- solid La(C11H20NO2)3 (C11H20NO2 has SMILES COCCN=C(C)C=C([O-])C(C)(C)C), molecular crystal, space group P21/c, 4 formula units per primitive cell, hypothetical packing copied from the Gd analogue: rev-vdW-DF2 ⟨La–O⟩ 2.519 Å, ⟨La–N⟩ 2.656 Å, shortest intermolecular O···H distance 2.33 Å, shortest intermolecular C···H distance 2.63 Å, min. intermol. H-H dist. 2.15 Å